Computed values

[B3LYP-D4/C-PCM with no outer waters] [MoO₂Cl₂(OH)]2- (solvent: water), trigonal bipyramidal, doublet: minimum molybdenum-to-chlorine bond distance = 2.497 Å, Mo–Cl bond length (max) = 2.519 Å, r(Mo-oxo) = 1.754 Å, d(Mo–OH) = 1.993 Å